crystal, system, functional, remark, "E_a,app (from the gas-phase reactant) [eV]"
"loss of one H atom from adsorbed RuH2(PF3)4 to the Ru(0001) surface, leaving RuH(PF3)4* and H*, at a CO precoverage of 5.7 per nm²", 1.59 nm² cell, RPBE//rev-vdW-DF2, -, 2.08
reaction AlH3(N(CH3)3)* → AlH3* + N(CH3)3* on Mo(110) precovered with 2.9 (CH3)3CN per nm², 1.75 nm² cell, optB88-vdW//rev-vdW-DF2, "the same calculation in rev-vdW-DF2 missed its lab check on clean surfaces' barriers; only an estimate, as no saddle converged", -1.35
reaction Ir(MeCp)(chd)* → Ir(cyclo[C(CH2)CHCHCHCH])(chd)* + H* on Ir(100), "chd: 1,3-cyclohexadiene", rev-vdW-DF2, this method missed its lab check, -3.84